Computed values

* post-titanite CaGe2O5, P-on-O substitution (site 4 of 4), 1 of 20 replaced: DFT (LDA) calculated gap between filled and empty levels 0.227 eV
* Co2PtNi8(100) surface (C2/m), 18.4 Å thick: DFT-HSE06 (remark: doubtful: it includes the strain energy of another functional's geometry) surface energy 1.4 J/m²